First-principles data

Within r2SCAN ΔSCF on r2SCAN+rVV10 geometries, a surface O atom (bonded to Zn, and to C of the adsorbate; accepting an H bond from O; 0.6 Å above the adsorbate-free surface's top heavy atom) beside intact adsorbed acetylacetone (enol) on (0001)-oriented wurtzite-phase ZnO, surface-hydroxylated to 5.6 bridging OH groups/nm² (surface coverage 0.92 nm⁻²) (remark: the slab has an unscreened polarization field; at best metastable, as a reacted form is lower; a bond of the surface opens) is found to have a relaxation contribution to the O 1s chemical shift with respect to the substrate peak of 1.01 eV.